We ran DFT-r2SCAN on Al1 P1 Se4 Si1 Zn2 (space group No. 82) and found that its incompressibility is 53 GPa.
When barium thiosilicate (space group No. 62) is calculated with r²SCAN+rVV10, the incompressibility is 42 GPa.
When Cs1 Sc16 Te20 (space group No. 187) is calculated with DFT-PBEsol, the incompressibility is 22 GPa.
When BaAc3SbTe3 (space group P4/mmm) is calculated with r²SCAN+rVV10, the incompressibility is 49 GPa.
We ran DFT-r2SCAN on Al4 F15 Ir1 (space group No. 167) and found that its incompressibility is 51 GPa.
When Bi1 Pt2 Sm5 (space group No. 140) is calculated with DFT-r2SCAN, the incompressibility is 64 GPa.
We ran DFT-r2SCAN on Ge24N31H (space group R3m) and found that its incompressibility is 231 GPa.
When PrAg3Se3 (space group P-31m) is calculated with r²SCAN+rVV10, the incompressibility is 55 GPa.
We ran DFT-r2SCAN on NaSc2Ti6Mo2N11 (space group R-3m) and found that its incompressibility is 233 GPa.
When Ga1 Se27 Ta52 (space group No. 1) is calculated with r²SCAN+D4, the incompressibility is 67 GPa.
We ran r²SCAN+rVV10 on As4 Ca1 Ge1 Na1 Sn3 (space group No. 6) and found that its incompressibility is 48 GPa.
We ran r²SCAN+rVV10 on N20 Rb4 Ta5 W10 (space group No. 25) and found that its incompressibility is 224 GPa.
When Al2 Ba1 F2 Mg3 O10 Si2 (space group No. 2) is calculated with DFT-r2SCAN, the incompressibility is 98 GPa.
We ran DFT-r2SCAN on Cu2HgO4 (space group Pbcm) and found that its incompressibility is 87 GPa.
When zinc pyroarsenate (space group No. 14) is calculated with DFT-r2SCAN, the incompressibility is 104 GPa.
We ran r²SCAN+rVV10 on In2VO4(AsO4) (space group Amm2) and found that its incompressibility is 86 GPa.
We ran DFT-r2SCAN on BaNbCN (space group P4/nmm) and found that its incompressibility is 113 GPa.
We ran DFT-r2SCAN on Pd6AuAl (space group I41/amd) and found that its incompressibility is 181 GPa.
When Cd1 In4 Sb4 Se1 (space group No. 160) is calculated with r²SCAN+rVV10, the incompressibility is 46 GPa.
When Ge1 In4 S3 (space group No. 139) is calculated with DFT-r2SCAN, the incompressibility is 67 GPa.
When O5 Sn1 Zr2 (space group No. 4) is calculated with DFT-r2SCAN, the incompressibility is 99 GPa.
When NiTaWO6 (space group P42nm) is calculated with DFT-r2SCAN, the incompressibility is 214 GPa.
We ran r²SCAN+rVV10 on Bi2 Hg2 Pt3 (space group No. 166) and found that its incompressibility is 114 GPa.
We ran DFT-r2SCAN on Mo6Co5Si2 (space group C2/m) and found that its incompressibility is 254 GPa.